- densified amorphous SiO2, one Ne atom: r2SCAN+rVV10 (remark: not checked against measurements; the glass is a bond-switching model) E_sol (most stable site, vs. free gas, < 0 if bound, median of 5 cells) -0.14 eV, ΔE_sol with ZPE (most stable site, relative to the free gas, < 0 if bound, median of 5 cells) -0.13 eV
- a-C:H (36 at.% H, C96H54), one HCl molecule: r2SCAN+rVV10 (remark: not checked against measurements; the glass is a bond-switching model; for the intact gas, which may also react with the glass) E_sol (most stable site, vs. free gas, < 0 if bound, median of 5 cells) -0.49 eV, ΔE_sol with ZPE (most stable site, relative to the free gas, < 0 if bound, median of 5 cells) -0.45 eV